First-principles data

ferroelectric orthorhombic HfO2, Lu at the Hf position, charge +1, spin 1, about C1 symmetry, nucleus: O with 2 Hf at 2.12 to 2.16 Å, 1 Lu at 2.35 Å and 1 O at 2.36 Å, with the most spin by HSE06 hybrid DFT (remark: a lower, rearranged state exists; the electron may be partly the host's own) → principal component of A(¹⁷O) with the smallest absolute value 24.0 MHz, intermediate-magnitude principal value of the ¹⁷O hyperfine tensor 24.8 MHz, ¹⁷O A-tensor eigenvalue of largest magnitude -125 MHz, core-polarization contribution to the ¹⁷O isotropic hyperfine coupling constant 42.7 MHz
baddeleyite (ZrO2), Ta at the Zr position, charge 0, spin 1/2, about C1 symmetry, nucleus: O with 3 Zr at 2.17 to 2.25 Å and 1 Ta at 2.23 Å, 2.23 Å from the atom with the most spin by HSE06 hybrid DFT → principal component of A(¹⁷O) with the smallest absolute value -0.92 MHz, intermediate-magnitude principal value of the ¹⁷O hyperfine tensor 3.73 MHz, ¹⁷O A-tensor eigenvalue of largest magnitude 4.77 MHz, core-polarization contribution to the ¹⁷O isotropic hyperfine coupling constant -0.01 MHz